First-principles data

When PbWO4 (I41/a) is measured, the formation enthalpy is -268.1 kcal/mol (stolzite).
Task: estimate the rSCAN result for scheelite-type PbWO4 (space group I41/a) (remark: doubtful: it includes the strain energy of another functional's geometry).
Answer: formation enthalpy -2.1 eV/atom

Q: What does DFT (LDA) give for Co₃PdSi₄ (space group R3, no. 146)?
A: The atomic volume is 11 Å³ per atom.

Q: What does DFT-r2SCAN give for Ba₂SrHf₂TiO₉ (space group Cmmm, no. 65)?
A: The formation enthalpy is -3.6 eV/atom.

Q: What does DFT-PBEsol give for a thin film exposing the (0001) face of Mo₃Sn (about 9 Å thick)?
A: The work function Φ is 4.6 eV.

Task: estimate the r2SCAN+SOC result for HfZr₃C₄ (space group Pm3̄m, no. 221).
Answer: density of states N(E) averaged over approximately EF ± 0.4 eV 0.130 states/eV per atom

Q: What does DFT-r2SCAN give for Ga_Ge (site 4 of 5) in SiGe₇ (space group Amm2, no. 38) (1 in 28)?
A: The cell length a is 4.002 Å, the lattice constant b is 9.760 Å, the unit-cell parameter c is 9.718 Å, the average nearest-neighbor distance at the 4-coordinate dopant site is 2.446 Å and the relative change in mean atomic volume is -0.060 %.

Task: estimate the DFT-r2SCAN result for a vanadium dopant on a Zr site (site 2 of 2) in HfZr₃O₈ (space group Pmm2, no. 25) (1 in 12).
Answer: total spin magnetic moment of the cell 1 μ_B and largest single-site spin moment (m_max) 0.769 μ_B

Q: What does DFT (LDA) give for the (112̄0) face of ZnGeO₃ ilmenite (10.0 Å film) (remark: doubtful: the cells may differ in a second way, such as a distortion that only some of them made, so their differences needn't come from the stated change)?
A: The VBM depth below vacuum is 7.6 eV.

Task: estimate the PBE+D3(BJ) result for a sheet of Ga2SeS (space group Cm) (4 layers).
Answer: hole effective mass (harmonic mean over directions) 4.324 mₑ

Q: What does DFT-PBE give for the (100) surface of Na3VO4 (space group I-42m) (5.0 Å film)?
A: The VBM depth below vacuum is 4.5 eV.

Q: What does PBE+D3(BJ) give for a 2D slab of Cu₂Bi₂Al₂S₃Cl₈ (space group P6₃/m, no. 176) (2 layers)?
A: The hole effective mass (harmonic mean over directions) is 0.308 mₑ.

Q: What does DFT (LDA) give for the (100) surface of Hf2Ni2Al (space group P4/mbm) (10.5 Å film)?
A: The work function Φ is 3.5 eV.

Q: What does PET-MAD-S 1.6 (machine-learned potential) give for NbW₂Mo₃C₆ (space group P3m1, no. 156)?
A: The elastic stiffness c44 is 157.0 GPa and the Poisson's ratio (Hill) is 0.238.

Task: estimate the DFT-PBE result for zircon TbVO₄.
Answer: largest single-site spin moment (m_max) 5.835 μ_B

Task: estimate the SCAN result for NaLiSr₆Ir₂O₁₂ (space group R32, no. 155) (remark: doubtful: it includes the strain energy of another functional's geometry).
Answer: formation enthalpy -2.4 eV/atom

Q: What does PET-OMat-S (machine-learned potential) give for the (101̄0) face of CoNi₂Si₆ (space group P3̄m1, no. 164) (6.5 Å film)?
A: The γ_surf is 1.5 J/m^2.

Task: estimate the DFT-PBEsol result for the (010) surface of CaPtGa (space group Pnma) (8.8 Å film).
Answer: density of states N(E) averaged over approximately EF ± 0.2 eV 0.557 states/eV per atom

Q: What does HSEsol give for TiCoBi (space group F-43m)?
A: The calculated minimum direct energy gap is 2.162 eV.

Q: What does RPBE give for a 2D slab of Pb₄SO₃ (remark: doubtful: the cell and its end members may not have kept one structure)?
A: The mixing energy relative to isostructural PbO and PbS sheets is 112.8 meV per atom.

Q: What does DFT-PBEsol give for the (001) face of V₃Si₄As₂ (space group C222, no. 21) (12.9 Å film)?
A: The work function Φ is 4.4 eV.

Q: What does DFT-PBEsol give for Zr2S3O (space group Pmc21)?
A: The atomic volume is 16 Å³ per atom.

Q: What does DFT-PBEsol give for the (001) face of ZnSeO₄ (space group P2/c, no. 13) (9.6 Å film) (remark: doubtful: the cells may differ in a second way, such as a distortion that only some of them made, so their differences needn't come from the stated change)?
A: The conduction band minimum below the vacuum level is 5.5 eV.

Task: estimate the DFT-PBE result for the (010) face of GaAlSb₂ (space group Cm, no. 8) (5.6 Å film).
Answer: work function Φ 4.4 eV

As measured, WSi2 (I4/mmm) has a work function of 4.7 eV (approximate mid-value of reported values).
Q: What does rev-vdW-DF2 give for the (0001) face of hexagonal WSi₂ (6.6 Å film)?
A: The work function Φ is 4.6 eV.

Task: estimate the DFT-PBEsol result for Na_K (q = 0) in KNa₄Ba (space group P6̄m2, no. 187) (36-atom cell).
Answer: average outward breathing displacement of the defect's nearest neighbours -0.055 Å and maximum host-atom displacement Δr_max 0.098 Å

Task: estimate the DFT-r2SCAN result for Cd_Au (q = 0) in Li₂AuCd (space group Fm3̄m, no. 225) (32-atom cell).
Answer: average outward breathing displacement of the defect's nearest neighbours 0.067 Å and maximum host-atom displacement Δr_max 0.067 Å

Q: What does LAK give for Hᵢ (q = 0) in cubic TaC (32-atom cell, C-rich) (remark: doubtful: it includes the strain energy of another functional's geometry)?
A: The ΔEf is 2.5 eV.

Q: What does DFT-PBEsol give for a (010) film of W2GeSi3 (about 12 Å thick ({110} on the underlying tetragonal axes), with Pt for the outermost Ge)?
A: The work function Φ is 4.9 eV.

Task: estimate the PET-OMAD-S (machine-learned potential) result for Al5GaSb2As4 (space group P3m1).
Answer: atomic volume 25 Å³ per atom

Q: What does revPBE give for the (11-20) surface of In2PAs (space group P3m1) (4.2 Å film)?
A: The VBM depth below vacuum is 5.2 eV.

Task: estimate the DFT-r2SCAN result for Se_Sb in SrZn₂Sb₂ (space group P3̄m1, no. 164) (1 in 12).
Answer: density of states N(E) averaged over approximately EF ± 0.4 eV 0.117 states/eV per atom

Q: What does DFT-PBE give for Ge_Si (q = 0) in Li₂CdSiGe₂ (space group R3m, no. 160) (24-atom cell)?
A: The density of states N(E) averaged over approximately EF ± 0.4 eV is 0.224 states/eV per atom.